Computed values

Q: What does DFT (r2SCAN) give for TaNbC2 in P4/nmm?
A: The lattice parameter a is 3.165 angstrom and the lattice parameter c is 8.926 angstrom.

Task: estimate the HISS result for Zn substituting for Al in MnAl2Si in P63/mmc (1 in 16).
Answer: N(E) within ~0.4 eV of EF 0.304 states/eV per atom